Computed values

Q: What does PBEsol on r2SCAN geometries give for 1/6[112̄](111) slip in boron nitride (BN) (F4̄3m) (glide set, electron-doped to 10×10²⁰ e⁻/cm³) (remark: not checked against measurements)?
A: The unstable stacking energy, atoms relaxed only perpendicular to the fault plane is 3491 mJ/m² and the generalized stacking fault energy (GSFE) at the end of the slip path, relaxed only normal to the fault plane is 238 mJ/m².

Task: estimate the ωB97M-V//PBE0-D3(BJ) result for the gas-phase reaction MoO2Br2 + NH3 → MoO2Br(NH2) + HBr (remark: not checked against measurements; the barrier from the reactants' complex may be much higher).
Answer: ΔH‡ (298 K), one step, relative to separated reactants 75.9 kJ/mol, Gibbs free energy of activation at 298 K and 1 bar (one step, relative to separated reactants) 117 kJ/mol, Gibbs free energy of activation at 500 K and 1 bar (one step, relative to separated reactants) 147 kJ/mol and Gibbs free energy of activation at 700 K and 1 bar (one step, relative to separated reactants) 176 kJ/mol

Q: What does HSE06 on r2SCAN geometries give for an O atom (bonded to 2 Ga and 1 Zn; 2.91 Å from the defect) at interstitial H (charge +1; as a hydroxyl; nearest metals Ga at 2.3 Å, Ga at 2.5 Å, Zn at 2.6 Å, In at 2.7 Å and Zn at 3.2 Å) in amorphous In-Ga-Zn-O (In:Ga:Zn = 2:2:1) (remark: such values missed their lab check; a learned potential made the glass)?
A: The ¹⁷O QCC (C_Q) is 6.11 MHz.

Task: estimate the PBEsol ΔSCF on r2SCAN+rVV10 geometries result for a C atom (bonded to H and 2 C, and to O of the surface) of intact adsorbed aniline on Ir(111), with a quarter layer of O in fcc hollows (2×2) (coverage 0.98 per nm²) (remark: not checked against measurements; a bond of the surface opens).
Answer: C 1s core-level shift relative to C bonded to H and 2 C in gas-phase aniline (heavy-atom neighbors at 1.39 and 1.39 Å), with the work function of the adsorbate-free surface added 1.31 eV

Q: What does rev-vdW-DF2//r2SCAN+rVV10 give for the reaction MoO2Cl* + H2 → MoHO2* + HCl on non-crystalline TiO₂ with 4.1 OH nm⁻², on which O-H* + MoO₂Cl₂ → O-MoO₂Cl* + HCl has taken place (lateral cell area: 1.46 nm²) (remark: not checked against measurements; one patch of a glass that a learned potential made; the precursor's own reaction is doubtful)?
A: The reaction barrier from the adsorbed state is 1.27 eV, the apparent activation energy relative to the separated reactants is 1.23 eV, the reaction energy from the separated reactants to the adsorbed products is 0.76 eV, the ΔEr for non-interacting reactants going to non-interacting products is 1.14 eV and the energy of desorption of the volatile product is 0.38 eV.

Task: estimate the CCSD(T)//ωB97X-D3(BJ) result for the gas-phase dissociative ionization e⁻ + Mo(C2H4)(CO) → Mo(CO)⁺ + C2H4 + 2 e⁻ (remark: not checked against measurements; a ground state's spin is unsure).
Answer: minimum energy thermochemically required for the reaction at 0 K 7.82 eV

Q: What does transition-state theory on ωB97M-V//r2SCAN+rVV10 give for the reaction O-H* + AlMe2(OiPr) → O-AlMe2* + iPrOH (AlMe2(OiPr) = isopropoxodimethylaluminium) on a-SiO₂ with a surface OH coverage of 4.1 per nm² (1.45 nm² supercell, gas pressure 10 Pa) (remark: r2SCAN+rVV10 missed its lab check on sticking probabilities; an upper limit; no saddle was found; one patch of a glass that a learned potential made; the slab has a lower form)?
A: The log10 of the reactive sticking probability at 250 °C is 0.0.

Q: What does r2SCAN+rVV10 give for tetrakis(dimethylamido)hafnium adsorbed on a full inhibitor layer of butanoic acid (bound by nPrCOOH + NH2* → C4H7O2* + NH3; 4.3 per nm²), less one molecule per cell, on amorphous Si₃N₄ with surface densities of 4.3 NH₂ and 4.3 NH per nm² (lateral cell area: 1.16 nm²) (remark: one patch of a glass that a learned potential made; the slab has a lower form)?
A: The d(Hf_mol···H_inh), shortest is 3.27 angstrom, the height of the precursor's Hf relative to the undisturbed layer's topmost non-H atom is 2.1 angstrom and the net Bader charge on the adsorbed molecule is 0.03 e.

Q: What does RPBE//rev-vdW-DF2 give for the CH₃C* adlayer on β-Mo₂N(001) (Mo/N termination) (simulation cell of 1.08 nm² in the surface plane) (remark: not checked against measurements)?
A: The ΔEf per adsorbate at 7.4 nm^-2 vs. CH₄(g) and H₂(g), mean is 2.68 eV, the ΔEf per adsorbate at 8.3 nm^-2 vs. CH₄(g) and H₂(g), mean is 2.87 eV and the ΔEf per adsorbate at 9.3 nm^-2 vs. CH₄(g) and H₂(g), mean is 3.00 eV.

Task: estimate the ωB97M-V with measured sublimation enthalpies result for the formation of solid rhodium from RhF₆(g) and 3 H₂(g) with release of 6 HF(g) (remark: this method missed its lab check).
Answer: ΔHr at 298 K -10.55 eV

Q: What does PBEsol on HSE06 geometries give for Ti_{Hf} in ordered Hf₀.₅Zr₀.₅O₂ (Pc) (polar orthorhombic phase, Hf and Zr in alternate (001) planes, charge +1, spin 1/2, about C1 symmetry, nucleus: Ti with 7 O at 1.89 to 2.30 Å, part of the defect, 2.14 Å from the atom with the most spin) (remark: a lower, rearranged state exists)?
A: The ∫(ρ↑ − ρ↓) dV over the atom's Voronoi cell is -0.023 electrons.

Task: estimate the r2SCAN-D4//ωB97X-D3(BJ) result for the gas-phase formation of BClF₂ and HF from BF₃ and HCl by protonolysis (remark: the same calculation in ωB97M-V missed its lab check on activation energies).
Answer: activation enthalpy at 298 K relative to the separated reactants on the singlet surface 93.2 kJ/mol

Task: estimate the RPBE ΔSCF on r2SCAN+rVV10 geometries result for a C atom (in C2H6N; bonded to 3 H and N; one of 2 alike) of the adsorbed product of the step SiMe3(NMe2) → SiMe3* + NMe2* on Ru(0001) (clean surface) (surface coverage 0.99 nm⁻²) (remark: its lab check passed, but had no case like this; the product may have lower forms).
Answer: binding energy of the C 1s photoemission line (zero at the Fermi level, calibrated using one measured line) 285.08 eV

Q: What does r2SCAN give for Mn migration by the interstitial mechanism in monoclinic HfO2 (P21/c) (path: the lowest for long-range travel along one line, charge +2) (remark: a change of spin could lower the barrier; not checked against measurements)?
A: The barrier height for migration is 3.37 eV and the pressure derivative of the migration barrier, dE_m/dP is 8.9 Å^3.

Q: What does r2SCAN give for Al replacing In, plus added H, near the interface of an amorphous Al₂O₃ layer on amorphous In₃GaZn₂O₈ (depth in a-In₃GaZn₂O₈ = 2.3 Å, relative to interface 1) (remark: one site in one model; not checked against measurements)?
A: The ΔE of the passivation reaction with H₂ molecules as reference, EF = midgap of a-In₃GaZn₂O₈ (ΔE < 0 exothermic) is -2.16 eV.

Task: estimate the ωB97M-V/SMD//B3LYP-D4 result for Si–O bond cleavage in SiF₃-OPO(OH)₂ (a cluster model of phosphosilicate glass) by HF in aqueous solution (microsolvated by 3 extra waters, 1 mol/L etchant, associative route) (remark: this method missed its lab check).
Answer: ΔG‡ at 25 °C (maximum rise in G from the reactants or any prior minimum) 39.5 kJ/mol and log10 of the Eyring rate constant per bond (s⁻¹) at 25 °C and 1 M etchant 5.9

Task: estimate the optB88-vdW//rev-vdW-DF2 result for the reaction SiH* → H* + Si* on Si-terminated ZrSi2(021) (axes c < a < b) (remark: not checked against measurements).
Answer: ΔEr (each adsorbed species calculated separately) -0.22 eV

Task: estimate the DD-PBE0 on HSE06 geometries result for the V_{Ga}–F_{O} pair in beta-gallium(III) oxide (charge 0, spin 1, on the Ga site with 4 O at a mean 1.84 Å and the O site with 3 Ga at a mean 1.91 Å, about C1 symmetry, nucleus: O with 3 Ga at 1.86 to 2.01 Å, 4.91 Å from the atom with the most spin) (remark: the sign means little, as η is near 1).
Answer: oxygen-17 quadrupole coupling constant (QCC) -5.75 MHz

Task: estimate the r2SCAN-D4//ωB97X-D3(BJ) result for AsF⁺ formation from gas-phase AsF₂ (e⁻ + AsF₂ → AsF⁺ + F + 2e⁻) (remark: not checked against measurements).
Answer: minimum energy thermochemically required for the reaction at 0 K 14.07 eV

Q: What does r2SCAN+rVV10//rev-vdW-DF2 give for Ta(CH₃)₂(NH₂)Cl₂(ads) on nitrogen-terminated ε-TaN(101̄1) (remark: the same calculation in rev-vdW-DF2 missed its lab check; some starts fell apart, so it may be short-lived)?
A: The ΔEf (vs. Ta(s), CH₄(g), HCl(g), NH₃(g), H₂(g)) is -4.92 eV.

Task: estimate the RPBE on r2SCAN geometries result for Ag migration by the vacancy mechanism in Ta2C (P-3m1) (on Ta's site, paired with a vacancy of Ta, rich limits set by the pure elements or spontaneous vacancies, ignoring other compounds) (remark: the same calculation in r2SCAN missed its lab check; diffusion in real samples may be far faster).
Answer: Q with thermal equilibrium vacancies (Ta-rich limit) 7.45 eV and Q with thermal equilibrium vacancies (C-rich limit) 6.46 eV

Task: estimate the r2SCAN result for an O atom (bonded to 1 In, 1 Ga and 1 Zn; 1.66 Å from the defect) at interstitial H (charge -1; as a hydroxyl; nearest metals In at 2.6 Å, In at 2.6 Å, Ga at 2.6 Å, In at 3.0 Å and In at 3.1 Å) in amorphous In-Ga-Zn oxide (In:Ga:Zn = 2:1:1) (remark: not checked against measurements; a learned potential made the glass; it may ionize in a larger cell; metals trap two of the electrons, and in HSE06 such forms are almost never as stable as charge +1; includes a lasting rearrangement of the glass; without the cell's charged background, about 0.2 eV higher per unit of positive charge; with the core hole its sign may differ).
Answer: initial-state O 1s core-level shift (CLS) from the mean O binding energy in the defect-free film -0.04 eV and defect-induced initial-state shift in the O 1s binding energy of the same atom 0.20 eV

Task: estimate the HSE06 on r2SCAN geometries result for an O atom (neighbours Ga at 1.92 Å (which has 4 O), Zn at 1.98 Å (5 O), In at 2.23 Å (5 O), In at 2.35 Å (5 O); 2.49 Å from the defect) at interstitial H (charge -1; as H on metal; nearest metals In at 1.9 Å, Ga at 2.0 Å, Zn at 2.6 Å, Ga at 3.1 Å and Zn at 3.4 Å) in InGaZnO₄ with an amorphous structure (remark: such values missed their lab check; a learned potential made the glass; usually not the lowest form at this charge).
Answer: ¹⁷O QCC (C_Q) 3.73 MHz and quadrupolar asymmetry 0.81

Q: What does LDA on r2SCAN+rVV10 geometries give for a wurtzite GaN(0001) thin film sandwiched between MoSi₂(110) electrodes under short-circuit conditions (8 cation planes thick, tetragonal MoSi2 strained to fit the film, single domain) (remark: the same calculation in HSE06 missed its lab check; the electrode is strained by up to 5.8%; an electrode reconstructed; an interface reacted; in GaN, electron barriers came out too high and hole barriers too low)?
A: The n-type Schottky barrier with polarisation pointing away from the interface is 0.54 eV, the n-type SBH (polarization into the interface) is 1.12 eV, the hole Schottky barrier height with polarization pointing away from the interface is 1.41 eV and the p-type Schottky barrier with polarisation pointing towards the interface is 0.83 eV.